First-principles data

Crystal & System & Method & Remark & Initial-state ΔBE(O 1s) vs. the O mean in the defect-free film [eV] & O 1s BE shift (initial state only, same atom, defective minus pristine) [eV] \\
\hline
amorphous InGaZnO4 of low density (5.53 g/cm³) & O atom (bonded to 2 In, 1 Ga and 1 Zn; 3.57 Å from the defect) at an O vacancy holding one H (charge -1; as H on metal; the missing O was bonded to 3 In and 1 Ga; nearest metals Zn at 1.4 Å, In at 1.8 Å, In at 2.3 Å, Ga at 3.0 Å and Ga at 3.5 Å) & r2SCAN & not checked against measurements; a learned potential made the glass; metals trap two of the electrons, and in HSE06 such forms are almost never as stable as charge +1; includes a lasting rearrangement of the glass; without the cell's charged background, about 0.2 eV higher per unit of positive charge; with the core hole its sign may differ & 0.29 & -0.04 \\